Calculated properties

formula & symmetry & system & functional & remark & result \\
\hline
aqueous cleavage of the In-O bond of In(OH)2(H2O)-OGa(OH)2(H2O) (a cluster model of an oxide of In, Ga, Zn or Sn, such as IGZO or ITO) by HF & - & 3 further explicit waters, etchant at 1 mol/L, a path on which the metal first binds the new group & B3LYP-D4/C-PCM & this method missed its lab check; the metal has fewer neighbors than in many solids, so may react far more easily than its film; the metal may hold too few waters; ωB97M-V's barriers on metals are below measured ones; forms with a further bridge, which can be much lower, were left out & rise in G at 25 °C evaluated between the same two points as the ωB97M-V barrier 35.6 kJ mol⁻¹ \\
hydroxylated (101) surface of α-cristobalite SiO$_{2}$ with 4.9 single silanol groups nm⁻² & - & etch step (*O)3Si(OH) + HBr(g) → (*O)3SiBr + H2O(g) (HBr replacing OH), 1.63 nm² cell & transition-state theory on ωB97M-V//r²SCAN+rVV10 with a CCSD(T) cluster correction & r2SCAN+rVV10 missed its lab check on barriers & log10 of the rate in s⁻¹ at which a free site reacts over the barrier with the gas at 1 Torr, 25 °C -13.8; log10 of the rate in s⁻¹ at which a free site reacts over the barrier with the gas at 1 Torr, 250 °C -6.9; log10 of the rate in s⁻¹ at which a free site reacts over the barrier with the gas at 1 Torr, 600 °C -3.1; base-10 logarithm of the forward rate constant in s⁻¹ at 25 °C, with the adsorbed state as the initial state -7.3; base-10 logarithm of the forward rate constant in s⁻¹ at 250 °C, with the adsorbed state as the initial state 1.3 \\
the reaction CH3CH(CH3)CH(CH3)CH3* → CH3CH(CH3)C(CH3)CH3* + H* on Ru(0001) & - & - & rev-vdW-DF2 & not checked against measurements & energy change of the surface reaction, each species adsorbed on its own 0.07 eV \\
[Co(SO$_{3}$)(H$_{2}$O)$_{5}$] in aqueous solution & - & octahedral, quartet, ligand bound by 1 O; ligand, in any protonation state: sulfite & B3LYP-D4/C-PCM with no outer waters & - & r(Co–O_lig) 2.072 Å; length of the shortest Co–OH₂ bond 2.128 Å; greatest cobalt–oxygen bond length to an aqua ligand 2.154 Å \\
diamond-cubic Ge & Fd-3m & O on Ge's site, charge -2, O relaxed off the site, like an interstitial beside a vacancy, no free-carrier scattering, 1e20 defects/cm³ & HSE06 (partly with r²SCAN force constants) + T-matrix and Boltzmann transport & the same calculation in r2SCAN missed its lab check on dopants that give free carriers; rough, as its electronic state depends on the k-points; rough, as an atom is too loosely held to be harmonic; rough, as it relaxed to another structure than r2SCAN's; that move may be an artifact of one k-point & drop in κ$_{lat}$ at T = 300 K 62 %; excess thermal resistivity at 300 K 25 m K/kW \\
amorphous Al2O3 with 7.2 OH per nm² & - & reaction Mo(cht)(CO)3 → Mo(cht)(CO)2* + CO (Mo(cht)(CO)3 = tricarbonyl(cycloheptatriene)molybdenum) at a full inhibitor layer of acetic acid (bound by AcOH + OH* → C2H3O2* + H2O; 5.4 per nm²), less one molecule per cell,, 1.11 nm² cell, gas at 10 Pa & transition-state theory on HSE06-D3(BJ)//r²SCAN+rVV10 & not checked against measurements; a spectator ligand has slipped on or left its metal; one patch of a glass that a learned potential made; the reference layer relaxed to a lower form; the slab has a lower form; with estimated vibrations & log10 of the net rate per site in s⁻¹ at 150 °C, for this reaction in the absence of competing ones -26.3; log10 of the net rate per site in s⁻¹ at 250 °C, for this reaction in the absence of competing ones -21.7; log10 of the net rate per site in s⁻¹ at 350 °C, for this reaction in the absence of competing ones -18.6 \\
Er-doped monoclinic HfO$_{2}$ (P21/c) with Er on 6.25% of cation sites and charge-compensating vacancies on 1.56% of O sites & - & clamped to the polar phase's (001) plane at +2% biaxial strain, in its own lowest orientation, one quasi-random Hf30Er2O63 cell & r²SCAN+rVV10 & - & ⟨Z*⟩ of Er 3.85 e; ⟨Z*⟩ of Hf 5.10 e; ⟨Z*⟩ of O -2.55 e \\
bare monoclinic HfO2(-111) & - & ordered monolayer of the carboxylic acid C13H23F3O2 (R-COOH → RCOO* + H*, R = 12,12,12-trifluorododecyl, H* on a surface anion), 2.29 molecules per nm², 1 per cell & r²SCAN+rVV10 on rev-vdW-DF2 geometries & not checked against measurements & grafting energy per molecule from the vapour onto the ungrafted surface (favourable when negative) -3.77 eV \\